Calculated properties

gaseous FeH2(CO)⁺, rearranged, cation of: carbonyldihydridoiron by ωB97M-V//ωB97X-D3(BJ) → spin degeneracy of the electronic ground state 4